When an O atom (bonded to 3 In and 1 Zn; 2.64 Å from the defect) at interstitial H (charge -1; as H on metal; nearest metals In at 1.8 Å, Zn at 2.1 Å, In at 2.8 Å, Ga at 3.1 Å and Zn at 3.3 Å) in melt-quenched amorphous InGaZnO<sub>4</sub> (quench rate 270 K/ps) is calculated with LAK on r2SCAN geometries (remark: such values missed their lab check; a learned potential made the glass; usually not the lowest form at this charge; includes a lasting rearrangement of the glass), the ¹⁷O quadrupole coupling constant (C_Q) is -3.29 MHz.